ordered Hf0.25Zr0.75O2 (space group Amm2), -1% biaxial strain in the (010) plane; DFT (r2SCAN); strain energy per atom: 2.403 meV/atom; mean in-plane stress (negative in compression): -3.142 GPa